DFT results

We ran r²SCAN+rVV10 on bis(cyclopentadienyl)dihydridomolybdenum adsorbed on a full inhibitor layer of (dimethylamino)trimethylsilane (bound by SiMe3(NMe2) → SiC5H14N* + ½ H2; 2.0 per nm²), less one molecule per cell, on bare W(110) (1.48 nm² cell) (remark: not checked against measurements) and found that its adsorption energy of the intact molecule, negative when bound is -4.41 eV. When MoCl5 adsorbed on a full inhibitor layer of butylphosphonic acid (bound by BuPO3H2 + OH* → PC4H10O3* + H2O; 4.7 per nm²), less one molecule per cell, on OH-terminated amorphous Ta$_{2}$O$_{5}$ (4.7 OH nm⁻²) (1.27 nm² cell) is calculated with optB88-vdW//r²SCAN+rVV10 (remark: not checked against measurements; includes a rearrangement of the surface; one patch of a glass that a learned potential made; the reference layer relaxed to a lower form; the slab has a lower form), the adsorption energy of the intact molecule, negative when bound is -1.29 eV. We ran r²SCAN+rVV10 on RuO4 adsorbed on a full inhibitor layer of butyl(dimethylamino)dimethylsilane (bound by SiMe2(nBu)(NMe2) + H* → SiC6H15* + C2H7N; 2.1 per nm²), less one molecule per cell, on OH-terminated amorphous SiO$_{2}$ (4.1 OH nm⁻²) (1.45 nm² cell) (remark: not checked against measurements; one patch of a glass that a learned potential made; the slab has a lower form) and found that its adsorption energy of the intact molecule, negative when bound is -0.55 eV. We ran optB88-vdW//r²SCAN+rVV10 on HfCl4 adsorbed on a full inhibitor layer of aniline (bound by aniline + OH* → C6H6N* + H2O; 4.2 per nm²) on OH-terminated amorphous HfO$_{2}$ (6.7 OH nm⁻²) (1.19 nm² cell) (remark: not checked against measurements; one patch of a glass that a learned potential made) and found that its adsorption energy of the intact molecule, negative when bound is -0.64 eV. When HfCl4 adsorbed on a full inhibitor layer of aniline (bound by aniline + OH* → C6H6N* + H2O; 3.8 per nm²) on OH-terminated disordered RuO$_{2}$ layer on Ru(0001) at 3.8 OH/nm², modelling native ruthenium oxide (1.57 nm² cell) is calculated with rev-vdW-DF2//r²SCAN+rVV10 (remark: not checked against measurements; its electronic state is in doubt; one patch of a glass that a learned potential made), the adsorption energy of the intact molecule, negative when bound is -0.36 eV. We ran optB88-vdW//r²SCAN+rVV10 on HfCl4 adsorbed on a full inhibitor layer of 3-hexyne (bound by hexyne + H* → C6H11*; 2.7 per nm²) on amorphous TiO2 with 4.1 OH per nm² (1.46 nm² cell) (remark: not checked against measurements; one patch of a glass that a learned potential made) and found that its adsorption energy of the intact molecule, negative when bound is -1.84 eV. When bis(ethylcyclopentadienyl)ruthenium adsorbed on a full inhibitor layer of aniline (bound by aniline → C6H6N* + ½ H2; 2.0 per nm²) on bare Co(0001) (1.47 nm² cell) is calculated with rev-vdW-DF2//r²SCAN+rVV10 (remark: not checked against measurements; the inhibitors move aside, over an unknown barrier), the adsorption energy of the intact molecule, negative when bound is -1.00 eV. We ran rev-vdW-DF2//r²SCAN+rVV10 on butanal adsorbed on clean TiN(100) (1.16 nm² cell) (remark: not checked against measurements) and found that its adsorption energy of the intact molecule, negative when bound is -1.19 eV. We ran ωB97M-V//r²SCAN+rVV10 on TiCl4 adsorbed on a full inhibitor layer of acetylacetone (enol) (bound by Hacac + NH2* → C5H7O2* + NH3; 3.4 per nm²) on amorphous Si3N4 with 4.3 NH2 and 4.3 NH per nm² (1.16 nm² cell) (remark: not checked against measurements; one patch of a glass that a learned potential made; the slab has a lower form) and found that its adsorption energy of the intact molecule, negative when bound is -1.01 eV. When (cyclopentadienyl)tris(dimethylamido)hafnium adsorbed on a full inhibitor layer of 1,2,4-triazole (bound by triazole → C2H2N3* + ½ H2; 5.4 per nm²), less one molecule per cell, on pristine Cu(111) (1.48 nm² cell) is calculated with optB88-vdW//r²SCAN+rVV10 (remark: not checked against measurements; the inhibitors move aside, over an unknown barrier), the adsorption energy of the intact molecule, negative when bound is -1.46 eV. When H2 adsorbed on a full inhibitor layer of benzenethiol (bound by PhSH + OH* → C6H5S* + H2O; 2.7 per nm²) on OH-terminated amorphous Al$_{2}$O$_{3}$ (7.2 OH nm⁻²) (1.11 nm² cell) is calculated with optB88-vdW//r²SCAN+rVV10 (remark: r2SCAN+rVV10 missed its lab check on layers' densities and losses; includes a surface proton's move; one patch of a glass that a learned potential made; the reference surface relaxed to a lower form; the slab has a lower form), the adsorption energy of the intact molecule, negative when bound is -0.10 eV. When MoO2Cl2 adsorbed on a full inhibitor layer of acetylacetone (enol) (bound by Hacac → C5H7O2* + ½ H2; 2.5 per nm²), less one molecule per cell, on pristine Ru(0001) (1.57 nm² cell) is calculated with r²SCAN+rVV10 (remark: not checked against measurements), the adsorption energy of the intact molecule, negative when bound is -2.75 eV. We ran rev-vdW-DF2//r²SCAN+rVV10 on Mo(CO)6 adsorbed on Cl/Si(100)-(2×1) at one Cl per dimer atom (1.18 nm² cell) (remark: not checked against measurements) and found that its adsorption energy of the intact molecule, negative when bound is -0.27 eV. We ran optB88-vdW//r²SCAN+rVV10 on (benzene)(1,3-cyclohexadiene)ruthenium adsorbed on pristine Pt(111) (1.07 nm² cell) (remark: not checked against measurements; a lower, reacted state exists; its electronic state is in doubt) and found that its adsorption energy of the intact molecule, negative when bound is -1.50 eV. We ran optB88-vdW//r²SCAN+rVV10 on H2 adsorbed on AlN(0001) with 0.75 ML NH$_{2}$ and 0.25 ML NH$_{3}$ on the surface Al atoms, after the reaction N-H* + MoOCl$_{4}$ → N-MoOCl$_{3}$* + HCl (1.00 nm² cell) (remark: not checked against measurements; the polar slab has an unscreened field; the precursor's own reaction is doubtful; the reference surface relaxed to a lower form) and found that its adsorption energy of the intact molecule, negative when bound is -0.09 eV. When tricarbonyl(trimethylenemethane)ruthenium adsorbed on a full inhibitor layer of (dimethylamino)trimethylsilane (bound by SiMe3(NMe2) + H* → SiC3H9* + C2H7N; 2.7 per nm²), less one molecule per cell, on a-WO$_{3}$ with 4.1 OH/nm² (W native oxide model) (1.46 nm² cell) is calculated with rev-vdW-DF2//r²SCAN+rVV10 (remark: not checked against measurements; one patch of a glass that a learned potential made), the adsorption energy of the intact molecule, negative when bound is -0.64 eV.